MACE-MPA-0 (machine-learned potential) run on Rh₅Ni₃ in Cmmm finished: volume = 13.2 Å³/atom
MACE-MPA-0 (machine-learned potential) run on Ba₃TaS₆ in C2/m finished: volume = 30.5 Å³/atom